First-principles data

At the PET-OMat-S (machine-learned potential) level, ordered Si₀.₁₂₅Ge₀.₈₇₅ in P3m1, No. 156 shows a volume of 23.4 Å^3/atom.
At the GW (G₀W₀@PBE) level, HfSSe in C2/m, No. 12 ([010], [100] shear strain component = +3.6%) shows a computed Eg of 1.01 eV.
According to PBEsol, HfNbTi₂O₈ in Cmm2, No. 35 (under an applied pressure of 10 GPa) has a net magnetization of 0.05 μ_B/atom.
At the PET-OMat-S (machine-learned potential) level, ordered Zr₀.₅Ti₀.₅Si₂ in F222, No. 22 (under biaxial strain of +0.8% in the (010) plane) shows a volume of 15.7 Å^3/atom.
At the SevenNet-0+D3(BJ) (machine-learned potential) level, ScCu₃Al₂O₆ in C2/m, No. 12 shows a formation energy from the elements of -2.20 eV atom⁻¹.
According to PBEsol+U, ordered Sn₀.₅Si₀.₅O₂ in Cmmm, No. 65 has a volume of 10.1 Å^3/atom.
According to PBEsol, BaCaZr₂O₆ in Fm3̄m, No. 225 has a formation energy from the elements of -3.31 eV atom⁻¹.
At the MACE-MPA-0 (machine-learned potential) level, ordered Hf₀.₂₅Zr₀.₇₅O₂ in I4/mmm, No. 139 shows a volume of 11.3 Å^3/atom.
At the r2SCAN level, YRe₂SiC in Cmcm, No. 63 shows a longest Si–neighbour distance in the first coordination sphere of 2.490 Å.
According to MACE-MPA-0 (machine-learned potential), GeS in R3m has a compression modulus of 46 GPa. When GeS (alpha-SnS type, Pnma) is measured, the bulk modulus is 40.7 GPa.
According to r2SCAN, Ag₆InSn in P4/mmm, No. 123 (under biaxial strain of -3% in the (001) plane) has a N(E) within ~0.2 eV of EF of 0.280 states/eV per atom.
At the TPSS level, CoNi₂Sn₆ in I4/mmm, No. 139 shows a N(E) within ~0.2 eV of EF of 0.400 states/eV per atom.
At the PBE level, Lu₂ZnS₄ in Fd3̄m, No. 227 shows a formation energy from the elements of -1.68 eV atom⁻¹.
According to PET-MAD-S 1.6 (machine-learned potential), FeSi-type RuSi in P213 has a softest optical mode frequency at q = 0 (negative if unstable) of 137.2 1/cm.
At the r2SCAN+D3(BJ) level, Ta2I2F11 in C2 shows a N(E) within ~0.4 eV of EF of 0.155 states/eV per atom.
According to PBEsol, NaLiTa₂O₆ in Fm3̄m, No. 225 has a formation energy from the elements of -2.67 eV atom⁻¹.